Simulation summary

We ran MACE-MPA-0 (machine-learned potential) on a Si-for-O substitution (3-fold site) in monoclinic ZrO2 (1 in 16) and found that its substitution energy is 8.64 eV.
When a Co-for-Ru substitution in tetragonal Ca2RuNiGe2 in No. 115 (1 in 4) is calculated with r2SCAN+rVV10 (remark: doubtful: it includes the strain energy of another functional's geometry), the substitution energy is 0.27 eV.
When K substituting for Ba in BaMgAu in P-6m2 (1 in 8) is calculated with HSE06 (remark: doubtful: it includes the strain energy of another functional's geometry), the substitution energy is 0.82 eV.
When In substituting for Sn in MgAg2Sn in P4/mmm (1 in 8) is calculated with MACE-MPA-0 (machine-learned potential), the substitution energy is -0.03 eV.
We ran r2SCAN+D3(BJ)-ATM on a C-for-P substitution in orthorhombic LaPt2SnP in No. 67 (1 in 6) (remark: doubtful: it includes the strain energy of another functional's geometry) and found that its substitution energy is 3.64 eV.
When substitutional Y in tetragonal Pt in No. 139 (1 in 36) is calculated with PET-OMAD-S (machine-learned potential), the substitution energy is -3.56 eV.
We ran r2SCAN+SOC on B substituting for C in Mg2Rh6C in Fm-3m (1 in 4) and found that its substitution energy is -0.74 eV.
We ran SevenNet-0 (machine-learned potential) on a Ge-for-P substitution (site 1 of 3) in tetragonal ordered Ga0.4Al0.6P in No. 119 (1 in 25) and found that its substitution energy is 1.11 eV.
When an As-for-Sn substitution in cubic Ti2NbSn in No. 225 (1 in 8) is calculated with PBEsol, the substitution energy is -0.26 eV.
We ran rVV10 on a Bi-for-Se substitution (site 4 of 6) in trigonal ordered Hf0.75Ti0.25S0.5Se1.5 in No. 156 (1 in 18) and found that its substitution energy is 2.67 eV.
When a Ti-for-Cd substitution in wurtzite-stannite Cu2CdSiS4 (1 in 4) is calculated with HSE06, the substitution energy is -0.96 eV.
We ran HSE06 on a Co-for-Fe substitution in cubic V3Fe in No. 223 (1 in 8) and found that its substitution energy is -0.97 eV.
When a Cd-for-Cu substitution in wurtz-stannite MgCu2SiS4 (1 in 8) is calculated with PBEsol, the substitution energy is 1.65 eV.
When an Al-for-As substitution in rhombohedral Y8ZnAs3Te4 in No. 166 (1 in 6) is calculated with PET-OMat-S (machine-learned potential), the substitution energy is 2.99 eV.
When a Ge-for-Sb substitution in trigonal SrMn2Sb2 in No. 164 (1 in 12) is calculated with HSE06 (remark: doubtful: it includes the strain energy of another functional's geometry), the substitution energy is 1.45 eV.
When a Fe-for-Pt substitution (next to 8 Pt and 4 Y) in tetragonal YMnPt6 in No. 123 (1 in 24) is calculated with BEEF-vdW (remark: doubtful: it includes the strain energy of another functional's geometry), the substitution energy is 1.24 eV.
When a F-for-O substitution (next to 2 Ru) in orthorhombic Ba2TaRuO6 in No. 65 (1 in 18) is calculated with SevenNet-0 (machine-learned potential), the substitution energy is -0.73 eV.
We ran PBEsol on Cd substituting for Co in fluorite-type CoSi2 in Fm-3m (1 in 16) and found that its substitution energy is 3.82 eV.
We ran BLYP on a Mo-for-Cr substitution (site 1 of 2) in triclinic Ag2Cr2O7 in No. 2 (1 in 8) (remark: doubtful: it includes the strain energy of another functional's geometry) and found that its substitution energy is -0.68 eV.
When Cu substituting for Mg in bridgmanite (MgSiO3) in Pnma (1 in 8) is calculated with PET-OMat-S (machine-learned potential), the substitution energy is 5.28 eV.
We ran LDA on N substituting for C in Sc8C3Se3O in R-3m (1 in 6) (remark: doubtful: it includes the strain energy of another functional's geometry) and found that its substitution energy is -3.01 eV.
We ran PBEsol on Ca substituting for Y in YZnGa2 in P4/mmm (1 in 8) and found that its substitution energy is 1.09 eV.
When a Cd-for-In substitution (site 3 of 3) in monoclinic ordered In0.5Al0.5P in No. 6 (1 in 6) is calculated with LDA (remark: doubtful: it includes the strain energy of another functional's geometry), the substitution energy is 1.08 eV.
When a Sn-for-Bi substitution in tetragonal La5Cu2Bi in No. 140 (1 in 4) is calculated with PBEsol, the substitution energy is 0.21 eV.